Crystal	Symmetry	Case	Functional	Remark	DOS near EF (about ±0.2 eV) [states/eV per atom]
Al₇Zn₂(101̄0)	P3̄1m, #162	t_film = 16.9 Å	r2SCAN+D3(BJ)	doubtful	0.362